Simulation summary

crystal & case & functional & d(Cl–Ge) at the TS (bond formed) [angstrom] & d(Si–Ge) at the TS (bond formed) [angstrom] & TS bond length of the Si–Cl bond that is cleaved [angstrom] & lower bound on the imaginary mode frequency at the first-order saddle point [cm-1] \\
\hline
otherwise clean Si(001)-2×1, with its top layer of Ge & reaction SiH2Cl* → SiH2* + Cl* (decomposition of an adsorbed fragment; the group's Cl moves to a surface Ge atom that is three or more bonds from its site, and its Si atom bonds to a surface Ge atom that is two bonds from its site) at the two atoms of one dimer (Ge-SiH2Cl and Ge-Cl), 2.36 nm² cell & r2SCAN+rVV10 & 2.40 & 2.78 & 2.59 & 168 \\